crystal  space group  system  method  formation energy [eV/atom]  observed
cubic Sr(NO₃)₂ (strontium dinitrate)  #205  -  DFT (r2SCAN)  -1.17  formation enthalpy -978.2 kJ/mol, or -1.126 eV/atom (298 K)
ZrGe0.25Si0.75O4  I41/a  random alloy  DFT (r2SCAN)  -3.21  -
orthorhombic Ti-Cu-Bi compound TiCuBi  #51  -  r2SCAN+rVV10  -0.10  -
triclinic tantalum molybdenum selenide TaMo₄Se₁₀  #1  -  r2SCAN+rVV10  -0.79  -
Pb₀.₉₃₈Ni₀.₀₆₂S  #225  disordered solid solution  r2SCAN+rVV10  -0.62  -
In₀.₅Al₁.₅O₃  #167  disordered solid solution  DFT (r2SCAN)  -2.85  -
RhAl0.233Zn0.767  Pm-3m  random alloy  DFT (r2SCAN)  -0.64  -
AgIn0.125Ga0.875Se2  I-42d  random alloy  r2SCAN+rVV10  -0.51  -